DFT results

Within PBEsol on HSE06 geometries, B at the C position complexed with Ga at the Si position in 4H-SiC (4H polytype, charge -1, spin 1/2, on the hexagonal site of Si and the quasi-cubic site of C, about Cs symmetry, nucleus: C with 3 Si at 1.85 Å and 1 Ga at 1.98 Å, 3.31 Å from the atom with the most spin) is found to have an isotropic ¹³C hyperfine coupling a of 4.39 MHz, an axial ¹³C hyperfine coupling b (A∥ = a + 2b) of 3.79 MHz and a net spin on the atom (in its Voronoi cell) of 0.036 electrons.

Os on C's site in C [Fd-3m] (charge +1, spin 1/2, about D2d symmetry, nucleus: C with 4 C at 1.54 to 1.56 Å, 2.97 Å from the atom with the most spin, mean of 8 alike) was studied in r2SCAN on HSE06 geometries (remark: another electronic state than HSE06's; in a test radical the isotropic part was over 25% off the all-electron value), where its isotropic ¹³C hyperfine coupling a equals -0.95 MHz and its axial ¹³C hyperfine coupling b (A∥ = a + 2b) equals 0.67 MHz.